As$_3$Ga$_4$InSb$_2$ [R3m, #160], (11$\bar{2}$0) face, 4.2 Å thin film by HSE06 → electron affinity (EA) 3.54 eV
Cu2HgSiSSe3 [Cm], (010) surface, 12.0 Å film by LDA → electron affinity (EA) 4.59 eV